MS-PBEl predicts that In incorporated on the Ag sublattice (In_Ag) in Au4Ag in I4/mmm, #139 (1 out of 5) has a density of states within about 0.4 eV of the Fermi energy of 0.274 states/eV per atom.